First-principles data

GeMg₃O₈Sn₄ (Pm) by LDA => calculated smallest direct gap 0.933 eV